DFT results

Calculations on B6As (R-3m) (temperature: 300, mass of: As, mass: 300.0) with Boltzmann equation in r2SCAN, with As's mass set to 300 yield a share of κ_lat due to interband phonon tunnelling at 300 K (r2SCAN, Boltzmann equation, mass substitution on one element) of 0.19 %, a r2SCAN BTE 4ph share of heat-carrying phonon scattering at T = 300 K with mass substitution on one element of 1.3 %, a phonon MFP at 50% κL accumulation at 300 K from the r2SCAN BTE with the atomic mass of one element modified of 748.7 nm, a κL along a at 300 K (BTE, r2SCAN, one element's mass modified) of 106.71 W/(m·K), a κL along b at 300 K (r2SCAN, phonon BTE, modified mass for one element) of 106.71 W/(m·K) and a lattice thermal conductivity along the c axis at 300 K (BTE, r2SCAN, one element's mass modified) of 91.88 W/(m·K).

With Boltzmann equation in r2SCAN, with Sc's mass set to 209, we obtain for zircon ScVO4 (temperature: 300, mass of: Sc, mass: 209.0) a share of κ_lat due to interband phonon tunnelling at 300 K (r2SCAN, Boltzmann equation, mass substitution on one element) of 17.42 %, a r2SCAN BTE 4ph share of heat-carrying phonon scattering at T = 300 K with mass substitution on one element of 14.7 %, a phonon MFP at 50% κL accumulation at 300 K from the r2SCAN BTE with the atomic mass of one element modified of 3.3 nm, a κL along a at 300 K (BTE, r2SCAN, one element's mass modified) of 2.59 W/(m·K), a κL along b at 300 K (r2SCAN, phonon BTE, modified mass for one element) of 2.59 W/(m·K) and a lattice thermal conductivity along the c axis at 300 K (BTE, r2SCAN, one element's mass modified) of 2.89 W/(m·K).

With Boltzmann equation in r2SCAN, with Au's mass set to 63.5, we obtain for AuScO2 (P6_3/mmc) (temperature: 300, mass of: Au, mass: 63.5) a share of κ_lat due to interband phonon tunnelling at 300 K (r2SCAN, Boltzmann equation, mass substitution on one element) of 1.14 %, a r2SCAN BTE 4ph share of heat-carrying phonon scattering at T = 300 K with mass substitution on one element of 13.0 %, a phonon MFP at 50% κL accumulation at 300 K from the r2SCAN BTE with the atomic mass of one element modified of 101.4 nm, a κL along a at 300 K (BTE, r2SCAN, one element's mass modified) of 17.33 W/(m·K), a κL along b at 300 K (r2SCAN, phonon BTE, modified mass for one element) of 17.33 W/(m·K) and a lattice thermal conductivity along the c axis at 300 K (BTE, r2SCAN, one element's mass modified) of 33.16 W/(m·K).

Calculations on Mg2AsN3 (Cmc2_1) (temperature: 300, mass of: As, mass: 28.0) with Boltzmann equation in r2SCAN, with As's mass set to 28 yield a share of κ_lat due to interband phonon tunnelling at 300 K (r2SCAN, Boltzmann equation, mass substitution on one element) of 0.71 %, a r2SCAN BTE 4ph share of heat-carrying phonon scattering at T = 300 K with mass substitution on one element of 2.7 %, a phonon MFP at 50% κL accumulation at 300 K from the r2SCAN BTE with the atomic mass of one element modified of 128.3 nm, a κL along a at 300 K (BTE, r2SCAN, one element's mass modified) of 40.54 W/(m·K), a κL along b at 300 K (r2SCAN, phonon BTE, modified mass for one element) of 45.69 W/(m·K) and a lattice thermal conductivity along the c axis at 300 K (BTE, r2SCAN, one element's mass modified) of 52.83 W/(m·K).

Calculations on Cu2HgSiTe2S2 (C2) (temperature: 300, mass of: Hg, mass: 65.4) with Boltzmann equation in r2SCAN, with Hg's mass set to 65.4 yield a share of κ_lat due to interband phonon tunnelling at 300 K (r2SCAN, Boltzmann equation, mass substitution on one element) of 4.22 %, a r2SCAN BTE 4ph share of heat-carrying phonon scattering at T = 300 K with mass substitution on one element of 21.4 %, a phonon MFP at 50% κL accumulation at 300 K from the r2SCAN BTE with the atomic mass of one element modified of 85.5 nm, a κL along a at 300 K (BTE, r2SCAN, one element's mass modified) of 2.07 W/(m·K), a κL along b at 300 K (r2SCAN, phonon BTE, modified mass for one element) of 2.48 W/(m·K) and a lattice thermal conductivity along the c axis at 300 K (BTE, r2SCAN, one element's mass modified) of 2.43 W/(m·K).

Calculations on stannite Cu2ZnSiTe4 (temperature: 300, grain: 1, mass of: Te, mass: 31.0) with Boltzmann equation in r2SCAN, with Te's mass set to 31 yield a share of κ_lat due to interband phonon tunnelling at 300 K (r2SCAN, Boltzmann equation, mass substitution on one element) of 1.11 %, a r2SCAN BTE 4ph share of heat-carrying phonon scattering at T = 300 K with mass substitution on one element of 17.1 %, a phonon MFP at 50% κL accumulation at 300 K from the r2SCAN BTE with the atomic mass of one element modified of 237.3 nm, a κL along a at 300 K (BTE, r2SCAN, one element's mass modified) of 10.87 W/(m·K), a κL along b at 300 K (r2SCAN, phonon BTE, modified mass for one element) of 10.87 W/(m·K) and a lattice thermal conductivity along the c axis at 300 K (BTE, r2SCAN, one element's mass modified) of 8.87 W/(m·K).

Calculations on CuGaTeS (Cc) (temperature: 300, mass of: Te, mass: 32.1) with Boltzmann equation in r2SCAN, with Te's mass set to 32.1 yield a share of κ_lat due to interband phonon tunnelling at 300 K (r2SCAN, Boltzmann equation, mass substitution on one element) of 1.56 %, a r2SCAN BTE 4ph share of heat-carrying phonon scattering at T = 300 K with mass substitution on one element of 11.4 %, a phonon MFP at 50% κL accumulation at 300 K from the r2SCAN BTE with the atomic mass of one element modified of 192.2 nm, a κL along a at 300 K (BTE, r2SCAN, one element's mass modified) of 8.75 W/(m·K), a κL along b at 300 K (r2SCAN, phonon BTE, modified mass for one element) of 8.07 W/(m·K) and a lattice thermal conductivity along the c axis at 300 K (BTE, r2SCAN, one element's mass modified) of 9.33 W/(m·K).

With Boltzmann equation in r2SCAN, with Cu's mass set to 7, we obtain for CuTaO3 (R-3c) (temperature: 300, mass of: Cu, mass: 7.0) a share of κ_lat due to interband phonon tunnelling at 300 K (r2SCAN, Boltzmann equation, mass substitution on one element) of 9.52 %, a r2SCAN BTE 4ph share of heat-carrying phonon scattering at T = 300 K with mass substitution on one element of 18.5 %, a phonon MFP at 50% κL accumulation at 300 K from the r2SCAN BTE with the atomic mass of one element modified of 10.9 nm, a κL along a at 300 K (BTE, r2SCAN, one element's mass modified) of 6.04 W/(m·K), a κL along b at 300 K (r2SCAN, phonon BTE, modified mass for one element) of 6.04 W/(m·K) and a lattice thermal conductivity along the c axis at 300 K (BTE, r2SCAN, one element's mass modified) of 6.97 W/(m·K).

With Boltzmann equation in r2SCAN, with Br's mass set to 35.5, we obtain for antiperovskite Li3OBr (temperature: 300, mass of: Br, mass: 35.5) a share of κ_lat due to interband phonon tunnelling at 300 K (r2SCAN, Boltzmann equation, mass substitution on one element) of 6.44 %, a r2SCAN BTE 4ph share of heat-carrying phonon scattering at T = 300 K with mass substitution on one element of 18.2 %, a phonon MFP at 50% κL accumulation at 300 K from the r2SCAN BTE with the atomic mass of one element modified of 13.4 nm, a κL along a at 300 K (BTE, r2SCAN, one element's mass modified) of 6.68 W/(m·K), a κL along b at 300 K (r2SCAN, phonon BTE, modified mass for one element) of 6.68 W/(m·K) and a lattice thermal conductivity along the c axis at 300 K (BTE, r2SCAN, one element's mass modified) of 6.68 W/(m·K).

Calculations on antifluorite Mg2Ge (Fm-3m) (temperature: 300, grain: 50, mass of: Ge, mass: 300.0) with Boltzmann equation in r2SCAN, with Ge's mass set to 300 yield a share of κ_lat due to interband phonon tunnelling at 300 K (r2SCAN, Boltzmann equation, mass substitution on one element) of 3.07 %, a r2SCAN BTE 4ph share of heat-carrying phonon scattering at T = 300 K with mass substitution on one element of 4.8 %, a phonon MFP at 50% κL accumulation at 300 K from the r2SCAN BTE with the atomic mass of one element modified of 33.3 nm, a κL along a at 300 K (BTE, r2SCAN, one element's mass modified) of 7.25 W/(m·K), a κL along b at 300 K (r2SCAN, phonon BTE, modified mass for one element) of 7.25 W/(m·K) and a lattice thermal conductivity along the c axis at 300 K (BTE, r2SCAN, one element's mass modified) of 7.25 W/(m·K).

Calculations on monazite-type CaSeO4 (P21/c) (temperature: 300, mass of: Ca, mass: 138.9) with Boltzmann equation in r2SCAN, with Ca's mass set to 138.9 yield a share of κ_lat due to interband phonon tunnelling at 300 K (r2SCAN, Boltzmann equation, mass substitution on one element) of 24.95 %, a r2SCAN BTE 4ph share of heat-carrying phonon scattering at T = 300 K with mass substitution on one element of 13.1 %, a phonon MFP at 50% κL accumulation at 300 K from the r2SCAN BTE with the atomic mass of one element modified of 6.9 nm, a κL along a at 300 K (BTE, r2SCAN, one element's mass modified) of 1.40 W/(m·K), a κL along b at 300 K (r2SCAN, phonon BTE, modified mass for one element) of 1.33 W/(m·K) and a lattice thermal conductivity along the c axis at 300 K (BTE, r2SCAN, one element's mass modified) of 1.35 W/(m·K).

With Boltzmann equation in r2SCAN, with Cd's mass set to 280, we obtain for Ag2CdGeTe4 (I-4) (temperature: 300, mass of: Cd, mass: 280.0) a share of κ_lat due to interband phonon tunnelling at 300 K (r2SCAN, Boltzmann equation, mass substitution on one element) of 8.22 %, a r2SCAN BTE 4ph share of heat-carrying phonon scattering at T = 300 K with mass substitution on one element of 25.9 %, a phonon MFP at 50% κL accumulation at 300 K from the r2SCAN BTE with the atomic mass of one element modified of 80.4 nm, a κL along a at 300 K (BTE, r2SCAN, one element's mass modified) of 0.93 W/(m·K), a κL along b at 300 K (r2SCAN, phonon BTE, modified mass for one element) of 0.93 W/(m·K) and a lattice thermal conductivity along the c axis at 300 K (BTE, r2SCAN, one element's mass modified) of 0.96 W/(m·K).